{"formula": "RuZr2N3", "sg": "P-3m1, #164", "xc": "r2SCAN", "density [g/cm^3]": 8.087, "mean NN distance [angstrom]": 2.215, "unit-cell parameter a [angstrom]": 3.279, "c-axis length [angstrom]": 7.178, "mean bond length between the Ru site and its 6 nearest neighbours [angstrom]": 2.156}
{"formula": "TiSiC2", "sg": "R3m", "xc": "PBEsol", "shear modulus (VRH average) [GPa]": 59.39, "E_Hill [GPa]": 161.5, "elastic constant C11 [GPa]": 346.3, "elastic constant C12 [GPa]": 117.4, "elastic constant C13 [GPa]": 103.4}
{"formula": "L12-ordered CuAu3", "case": "+1% biaxial strain parallel to (110)", "xc": "EAM (force field)", "frequency of the lowest Γ-point optical mode (negative values denote imaginary frequencies) [cm^-1]": 76.16}
{"formula": "SnAlV3Nb3", "sg": "R3, #146", "xc": "r2SCAN+rVV10", "DOS within ~0.2 eV of EF [states/eV per atom]": 1.333}
{"formula": "LiCsTeCl6", "sg": "P312, #149", "xc": "PET-MAD-S 1.6 (machine-learned potential)", "frequency of the lowest Γ-point optical mode (negative values denote imaginary frequencies) [cm^-1]": 44.11}
{"formula": "Bi2LuO4F", "sg": "C2/m", "xc": "PBEsol", "atomic volume [Å^3/atom]": 14.2}
{"formula": "Cs3Li3P2", "sg": "R-3m", "xc": "HSE06", "atomic volume [Å^3/atom]": 32.1}
{"formula": "MgGeSbAsO8", "sg": "Cm", "xc": "vdW-DF2", "E_f [eV per atom]": -1.65}
{"formula": "La2NiTe", "sg": "R-3m", "xc": "PET-OMat-S (machine-learned potential)", "shear modulus (VRH average) [GPa]": 13.02, "E_Hill [GPa]": 35.91, "elastic constant C11 [GPa]": 64.91, "elastic constant C12 [GPa]": 41.71, "elastic constant C13 [GPa]": 37.53, "elastic constant C33 [GPa]": 83.65}
{"formula": "Ag2Pd3Ni5", "sg": "C2, #5", "xc": "EAM (force field)", "bulk modulus B [GPa]": 141}
{"formula": "InMn", "sg": "P6/mmm, #191", "case": "uniaxially strained by -2% along [11-20]", "xc": "MS1", "DOS within ~0.2 eV of EF [states/eV per atom]": 0.566, "degree of spin polarisation around EF [%]": -52.14, "largest on-site spin moment [μ_B]": 3.732}
{"formula": "Ga2In2S3Se", "sg": "Cm, #8", "xc": "r2SCAN", "conduction-band effective mass [mₑ]": 0.19}
{"formula": "zinc tin diarsenide", "sg": "R3m, #160", "xc": "r2SCAN+rVV10", "DOS within ~0.2 eV of EF [states/eV per atom]": 0.037}
{"formula": "Al4N2PAs", "sg": "I-4, #82", "xc": "r2SCAN+D3(BJ)-ATM+SOC", "atomic volume [Å^3/atom]": 14.9}
{"formula": "CdCs2SeS", "sg": "Ima2, #46", "xc": "HSE06", "E_f [eV per atom]": -1.12}
{"formula": "ScGa3Zn2O8", "sg": "R-3m, #166", "xc": "PBEsol", "remark": "without LO-TO splitting", "highest optical phonon frequency at Γ [cm^-1]": 666}